First-principles data

[B2GP-PLYP-D3(BJ)//ωB97X-D3(BJ)] gaseous Fe(C6H6), name: (benzene)iron: electronic energy of the quintet relative to the triplet = 0.59 eV
[harmonic transition-state theory on rev-vdW-DF2] loss of H from cyclo[CH₂CHCHCHCHCH](a) to yield C₆H₆(a) + H(a) on Co(0001) (remark: this method missed its lab check on barriers): log10 of the forward rate constant in s⁻¹ (200 °C) = 10.5, log10 of the forward rate constant in s⁻¹ (300 °C) = 11.0, log10 of the forward rate constant in s⁻¹ (400 °C) = 11.4, log10 of the backward rate constant in s⁻¹ (300 °C, per site at unit coverages) = 4.0
[r2SCAN meta-GGA] alpha-quartz SiO₂ (P3₂21), Hg at the Si position, q = -2 (remark: such values missed their lab check): initial-state O 1s binding-energy shift from the perfect crystal (one atom 3.4 Å from the defect's centre, the higher in value of 2 sorts there) = -1.59 eV, initial-state O 1s binding-energy shift from the perfect crystal (one atom 3.7 Å from the defect's centre) = -1.78 eV, initial-state O 1s binding-energy shift from the perfect crystal (mean over 2 atoms 3.8 Å from the defect's centre) = -1.52 eV
[r2SCAN meta-GGA] amorphous In-Ga-O with In:Ga = 1:1, O atom (neighbours Ga at 1.84 Å (which has 4 O), In at 2.08 Å (6 O), In at 2.10 Å (5 O); 2.47 Å from the defect) at an O vacancy (charge 0; the missing O was bonded to 3 In and 1 Ga; nearest metals Ga at 1.7 Å, In at 2.0 Å, In at 2.5 Å, In at 2.7 Å and In at 3.2 Å) (remark: not checked against measurements; a learned potential made the glass; it may ionize in a larger cell; with the core hole its sign may differ): initial-state O 1s binding-energy shift (relative to its element's mean in the defect-free film) = 0.08 eV, initial-state O 1s binding-energy shift (relative to the same atom without the defect) = 0.30 eV
[PBE0-D3(BJ)] gaseous AlH2(OH): dipole moment = 1.20 D, HOMO energy = -8.39 eV, theoretical HOMO-LUMO gap = 7.33 eV, zero-point energy = 69.9 kJ/mol, standard entropy at 298 K = 253 J/(mol K), harmonic wavenumber of the strongest infrared band = 617 cm-1
[PBEsol on r2SCAN+rVV10 geometries] polar o-phase (Pca21) HfO₂ (101) film with 8 layers of metal ions and vacuum on both sides, [001] polar axis, added O coverage of 1 per 36 Å² on each face, bound as peroxide (remark: not checked against measurements): energy of the crystal that it was cut from relative to the bulk monoclinic (P21/c) phase = 60.0 meV per cation
[LAK ΔSCF on r2SCAN geometries] amorphous indium gallium zinc oxide with an atomic ratio of In:Ga:Zn = 1:1:2, Ga atom (neighbours O at 1.77, 1.78 and 1.83 Å; nearest metal Ga at 2.90 Å; 2.96 Å from the defect) at an O vacancy (charge +2; the missing O was bonded to 1 In, 1 Ga and 2 Zn; nearest metals Zn at 2.4 Å, In at 2.5 Å, Zn at 2.7 Å, Zn at 2.9 Å and Ga at 3.0 Å) (remark: not checked against measurements; a learned potential made the glass; includes a lasting rearrangement of the glass; without the cell's charged background, about 0.2 eV higher per unit of positive charge): core-level Ga 2p binding-energy shift (relative to its element's mean in the defect-free film) = 1.03 eV
[scalar-relativistic Hartree-Fock] isolated neutral H–Ti atom pair, lowest state found, E(AB) − E(A) − E(B) (remark: not checked against measurements): interaction energy (0.25 Å apart) = 375.1 eV, interaction energy (0.3 Å apart) = 258.6 eV, interaction energy (0.35 Å apart) = 181.9 eV, interaction energy (0.4 Å apart) = 130.0 eV, interaction energy (0.45 Å apart) = 94.52 eV, interaction energy (0.5 Å apart) = 69.86 eV
[r2SCAN meta-GGA] amorphous indium gallium zinc oxide with an atomic ratio of In:Ga:Zn = 1:3:2, Ga atom (bonded to 4 O; 3.37 Å from the defect) at interstitial H (charge -1; as a hydroxyl; nearest metals Ga at 2.4 Å, Zn at 2.7 Å, Ga at 2.9 Å, In at 3.1 Å and In at 3.2 Å) (remark: not checked against measurements; a learned potential made the glass; metals trap two of the electrons, and in HSE06 such forms are almost never as stable as charge +1; includes a lasting rearrangement of the glass; without the cell's charged background, about 0.2 eV higher per unit of positive charge; with the core hole its sign may differ): initial-state Ga 1s binding-energy shift (relative to its element's mean in the defect-free film) = 0.06 eV, initial-state Ga 1s binding-energy shift (relative to the same atom without the defect) = -0.36 eV
[r2SCAN meta-GGA] InGaZnO₄ (amorphous, low density, 5.24 g/cm³), Ga atom (bonded to 4 O; 3.28 Å from the defect) at interstitial H (charge +1; as a hydroxyl; nearest metals In at 2.6 Å, Zn at 2.7 Å, Zn at 2.7 Å, Zn at 2.7 Å and Ga at 3.3 Å) (remark: such values missed their lab check; a learned potential made the glass; the sign means little, as η is near 1): quadrupole coupling C_Q of ⁷¹Ga = 7.8 MHz, field-gradient asymmetry η = 0.92
[RPBE + transition-state theory with a kT/h prefactor] an O vacancy near the interface of amorphous HfO2 on amorphous In3GaZn2O8, 2.9 Å into the amorphous In3GaZn2O8 from interface 1, total charge 0, reaction: the O vacancy + H2 → 2 H on its cations (remark: one path at one site in one model; not checked against measurements): log10 of the zero-point-corrected reverse rate per second (at 125 °C) = 1.2, log10 of the zero-point-corrected reverse rate per second (at 400 °C) = 6.2
[r2SCAN+rVV10] Hf(OiPr)4 adsorbed on Si(100)-(2×1), with one H on each dimer atom, non-dissociative adsorption, θ = 0.42 nm⁻² (remark: not checked against measurements; counts from the monomer, though the vapour can be largely dimers): adsorption energy (negative if bound) = -0.75 eV